## hexagonal strontium iron oxide SrFe2O6 (space group P6_3/mcm, #193)
r²SCAN results
remark: not the ground state
elastic Debye temperature: 477.4 K

## orthorhombic Co-Ni-Cu-Al compound Co2NiCuAl4 (space group Amm2, #38)
PBEsol results
elastic Debye temperature: 536.8 K

## tetragonal ordered ScSb2O4Br0.5Cl0.5 (space group I4/mmm, #139)
PBEsol results
elastic Debye temperature: 403.3 K

## orthorhombic hafnium titanium carbide HfTi2C4 (space group Immm, #71)
PBEsol results
elastic Debye temperature: 637.8 K

## Na3LuCl6 (space group R-3)
PBEsol results
elastic Debye temperature: 206.9 K

## In4GaPAs4 (space group Imm2)
SevenNet-0 (machine-learned potential) results
elastic Debye temperature: 219.4 K

## tetragonal Mo-Cu-Al compound MoCu2Al (space group P4/mmm, #123)
HSE06 results
elastic Debye temperature: 464.7 K

## orthorhombic Ba-Ag compound BaAg2 (space group Cmmm, #65)
r²SCAN results
elastic Debye temperature: 170.3 K

## tetragonal Cs2SiCl5Br (space group I4mm, #107)
r²SCAN results
elastic Debye temperature: 149.2 K

## rhombohedral ordered Ga0.25Al0.75N (space group R3m, #160)
PBEsol results
elastic Debye temperature: 805.5 K

## InAu3O6 (space group P-1)
r²SCAN results
elastic Debye temperature: 284.9 K

## rhombohedral YScCO (space group R-3m, #166)
r²SCAN results
elastic Debye temperature: 549.9 K